Calculated properties

- La6OsCl10 in P-1: r2SCAN+rVV10 effective mass of holes at 6° to the c-axis 2.5 m_e, effective mass of holes at 22° to the ac-plane normal 12 m_e, hole effective mass mh* at 6° from the (100) normal 27 m_e
- RbCuTiS3 in P21/m: HSE06 hybrid DFT calculated Eg (direct) 1.05 eV, calculated Eg^SOC 0.96 eV
- BaPbTeO6 in P312: r2SCAN meta-GGA E_form -1.65 eV/atom
- TlCuOsBr6 in P312: r2SCAN+rVV10 DOS at EF with SOC 0.50 per eV per atom
- Mn(NH3)2I2 in C2/m: r2SCAN+U+rVV10 principal EFG component Vzz at the Mn site -10.1 ×10²¹ V/m², electric field gradient asymmetry η at the manganese nucleus 0.02, abs(CQ) for Mn 80.5 MHz, highest pure quadrupole resonance frequency of manganese 24.1 MHz, principal EFG component Vzz at the N site -5.58 ×10²¹ V/m², electric field gradient asymmetry η at the nitrogen nucleus 0.03
- ZrOsP in P-62m: r2SCAN meta-GGA ρ × λ (worst axis) 34.0 ×10⁻¹⁶ Ω m²
- Hf4AuC2As in P-6m2: r2SCAN meta-GGA wavelength of the reflectance dip 460 nm, reflectance R(λ_dip) 35 %
- LaSe2F in P-1: HSE06 hybrid DFT calculated energy gap 1.79 eV
- Na2PbRu3O8 in R3m: r2SCAN meta-GGA effective mass of holes in the a–b plane 0.73 m_e, hole effective mass along c 1.2 m_e
- PrRu2B2 in Fddd: r2SCAN meta-GGA number of electrons in occupied 5d states per Pr atom 1.9, barycentre of the filled part of the Pr 5d band referenced to the Fermi energy -2.55 eV, number of electrons in occupied 4d states per Ru atom 7.2, barycentre of the filled part of the Ru 4d band referenced to the Fermi energy -2.56 eV, number of electrons in occupied 2p states per B atom 2.3, barycentre of the filled part of the B 2p band referenced to the Fermi energy -3.14 eV
- Ba2IrCu in R3m: r2SCAN+rVV10 11 component of the elastic stiffness tensor in Voigt notation 70.4 GPa, 12 component of the elastic stiffness tensor in Voigt notation 33.3 GPa, 13 component of the elastic stiffness tensor in Voigt notation 6.2 GPa, 33 component of the elastic stiffness tensor in Voigt notation 27.6 GPa, 44 component of the elastic stiffness tensor in Voigt notation 1.2 GPa, 14 component of the elastic stiffness tensor in Voigt notation 0.7 GPa
- Eu2CuGe4O12 in P-1: r2SCAN+U number of electrons in occupied 5d states per Eu atom 1.1, barycentre of the filled part of the Eu 5d band referenced to the valence band edge Ev -2.96 eV, number of electrons in occupied 4f states per Eu atom 6.2, barycentre of the filled part of the Eu 4f band referenced to the valence band edge Ev -0.95 eV, number of electrons in occupied 3d states per Cu atom 9.2, barycentre of the filled part of the Cu 3d band referenced to the valence band edge Ev -3.24 eV
- C21H28N2O6 in P1: r2SCAN+rVV10 first-neighbor distance r(H–O) 0.97 Å, first-neighbor distance r(C–H) 1.08 Å, first-neighbor distance r(C–N) 1.16 Å, first-neighbor distance r(C–O) 1.23 Å, C–C nearest-neighbor distance 1.35 Å
- InAl2SnS6 in C2/c: r2SCAN meta-GGA average net Bader charge per In atom 1.48 e, average net Bader charge per Al atom 2.35 e, average net Bader charge per Sn atom 1.41 e, average net Bader charge per S atom -1.26 e
- K3Mn2Br3Cl4 in Immm: r2SCAN+U+rVV10 magnetic moment per atom 0.00 μB/atom
- HoSbO4 in P21/c: r2SCAN meta-GGA mh* (∥ b) 4.3 m_e, effective hole mass 10° away from the [101] direction 5.2 m_e, effective hole mass 11° away from the [10−1] direction 8.5 m_e